Calculations on TaAs [F-43m] with PBEsol yield an average volume per atom of 23.7 Å³ per atom. With PBEsol, we obtain for SiGe7 [P-43m] an average volume per atom of 22.7 Å³ per atom. Calculations on TaMo2CN2 [P-6m2] with PBEsol yield an average volume per atom of 10.2 Å³ per atom. Calculations on Co2GeSi [P2_1] with SevenNet-l3i5 (machine-learned potential) yield an average volume per atom of 11.7 Å³ per atom.